First-principles data

r²SCAN predicts that an In atom (bonded to 5 O; 3.70 Å from the defect) at interstitial H (charge +1; as a hydroxyl; nearest metals Zn at 2.6 Å, Zn at 2.6 Å, In at 2.8 Å, In at 2.9 Å and Ga at 3.2 Å) in InGaZnO4 in a low-density amorphous state at 5.24 g/cm³ (remark: such values missed their lab check, which had only other elements; a learned potential made the glass) has a ¹¹⁵In nuclear quadrupole coupling constant (C_Q) of 300 MHz and an asymmetry parameter η of the electric field gradient tensor of 0.52.